low-density amorphous InGaZnO4 (4.75 g/cm³), Zn atom (bonded to 4 O; 3.40 Å from the defect) at interstitial H (charge +1; as a hydroxyl; nearest metals Ga at 2.4 Å, In at 2.6 Å, Zn at 2.8 Å, Ga at 3.2 Å and Zn at 3.3 Å) by DFT (r2SCAN) (remark: not checked against measurements; a learned potential made the glass; without the cell's charged background, about 0.2 eV higher per unit of positive charge; with the core hole its sign may differ) -> Zn 1s BE shift (initial state only) vs. mean Zn BE of the defect-free film -0.31 eV, change in the atom's initial-state Zn 1s binding energy on introducing the defect 0.07 eV